{"formula": "alpha-tin(II) oxide", "case": "2D form, 3 layers", "xc": "LDA", "CBM depth below vacuum [eV]": 3.78, "experiment": "SnO (P4/nmm): electron affinity 3.8 eV (printed film about 4 nm thick, UPS)"}
{"formula": "CdZnNCl", "sg": "R3m", "case": "(11-20) surface, 3.5 Å film", "xc": "PBEsol", "average nearest-neighbor distance [Å]": 2.052, "film thickness measured between the outermost atomic centers [Å]": 2.021, "minimum interatomic distance [Å]": 1.830}
{"formula": "B1 niobium(IV) carbide", "case": "(001) surface, 8.9 Å film", "xc": "PBEsol", "WF [eV]": 3.66, "experiment": "NbC (Fm-3m): work function 3.8 eV"}
{"formula": "Mg2Si2As3P", "sg": "C2", "xc": "PBEsol", "theoretical band-gap energy [eV]": 1.06}
{"formula": "Li2ICl", "sg": "P4/mmm", "xc": "GW (G₀W₀@PBE)", "theoretical band-gap energy [eV]": 6.59}
{"formula": "tetragonal Na4SSe", "sg": "P4/mmm, tetragonal", "case": "(101) surface, 11.5 Å film", "xc": "LAK", "CBM depth below vacuum [eV]": 1.43}
{"formula": "monoclinic Sn2S3Se", "sg": "C2/m, monoclinic", "case": "As substituting for S (As_S) (site 2 of 3), 16.7% As", "xc": "PBE+D3(BJ)", "lattice parameter a [Å]": 24.79, "length of lattice vector b [Å]": 3.691, "cell parameter along the c axis [Å]": 6.385, "doped-site bond distance d_avg, averaged over the 3 nearest neighbours [Å]": 2.754, "per-atom volume change ΔV/V_0 [%]": 0.934}
{"formula": "rutile hafnium dioxide", "sg": "P42/mnm, tetragonal", "case": "(100) surface, 12.1 Å film", "xc": "HSE06@PBE", "theoretical band-gap energy [eV]": 5.87, "experiment": "HfO2 (phase not stated): band gap 6.0 eV (gate oxide)"}
{"formula": "rhombohedral AuAgAl", "sg": "R3m, rhombohedral", "case": "(11-20) surface, 4.4 Å film", "xc": "r2SCAN+rVV10", "WF [eV]": 4.72}
{"formula": "tetragonal Rb3TaO8", "sg": "I-42m, tetragonal", "case": "neutral O-site vacancy (V_O) (site 1 of 2), 24-atom cell, from the pure elements", "xc": "r2SCAN", "E_f [eV]": -0.01}
{"formula": "tetragonal YSc4N5", "sg": "I4/m, tetragonal", "case": "(110) surface, 5.1 Å film", "xc": "PBEsol", "theoretical band-gap energy [eV]": 1.10}
{"formula": "C15 MgZn2", "sg": "Fd-3m", "case": "neutral Zn-on-Mg antisite, 24-atom cell", "xc": "r2SCAN", "density of states within about 0.4 eV of the Fermi energy [states/eV per atom]": 0.253}
{"formula": "TaInS2", "sg": "P3m1", "case": "P substituting for S, 1 in 18", "xc": "PBEsol", "lattice parameter a [Å]": 3.276, "cell parameter along the c axis [Å]": 8.640, "doped-site bond distance d_avg, averaged over the 3 nearest neighbours [Å]": 2.468, "per-atom volume change ΔV/V_0 [%]": -0.647}
{"formula": "rhombohedral Li2TaNbO6", "sg": "R3, rhombohedral", "case": "neutral antisite Li on the Ta sublattice (Li_Ta), 40-atom cell, from the pure elements", "xc": "PBE", "E_f [eV]": 13.18}
{"formula": "α-quartz silicon(IV) oxide", "sg": "P3121, trigonal", "case": "B substituting for Si (B_Si), 1 in 9", "xc": "PBE", "cell spin magnetic moment [Bohr magnetons]": 1, "highest spin magnetic moment among all atomic sites [Bohr magnetons]": 0.219}
{"formula": "rhombohedral calcium subnitride (Ca2N)", "sg": "R-3m, rhombohedral", "case": "(11-20) surface, 5.3 Å film", "xc": "PBE", "density of states within about 0.2 eV of the Fermi energy [states/eV per atom]": 0.616}
{"formula": "rhombohedral Ga7P4As3", "sg": "R3, rhombohedral", "case": "neutral P self-interstitial (P_i), 42-atom cell, from the pure elements", "xc": "MACE-MPA-0 (machine-learned potential)", "E_f [eV]": 2.66}
{"formula": "trigonal CdHgZn2S4", "sg": "P3m1, trigonal", "xc": "r2SCAN", "remark": "doubtful: it includes the strain energy of another functional's geometry", "formation enthalpy [eV/atom]": -0.72}
{"formula": "InI", "sg": "Cmcm", "case": "sheet, 3 layers", "xc": "rev-vdW-DF2", "cleavage energy E_cl [J m-2]": 0.36}
{"formula": "trigonal WSSe", "sg": "P-3m1, trigonal", "case": "2D form, 3 layers", "xc": "PBE+D3(BJ)", "average nearest-neighbor distance [Å]": 2.453, "thickness between the outermost atoms [Å]": 15.76, "average layer spacing d_avg [Å]": 6.246}
{"formula": "cubic KSb2", "sg": "Fd-3m, cubic", "case": "neutral K-site vacancy (V_K), 24-atom cell", "xc": "PBEsol", "remark": "doubtful: the cell's symmetry or starting geometry may have kept it from a lower structure", "mean outward NN displacement Δr around the defect [Å]": -0.058, "greatest distance moved by any host atom [Å]": 0.121}
{"formula": "In2ScAlN4", "sg": "P2/m", "xc": "PBE", "mean nearest-neighbour (NN) distance of indium for a coordination number of 6 [Å]": 2.332}
{"formula": "CdI2O6", "sg": "P212121", "case": "sheet, 1 layer", "xc": "PBE+D3(BJ)", "CBM depth below vacuum [eV]": 2.95}
{"formula": "cubic Pb4Te3Se", "sg": "Pm-3m, cubic", "xc": "LDA", "mixing energy relative to PbSe and PbTe in the Fm-3m structure [meV atom⁻¹]": 24.87}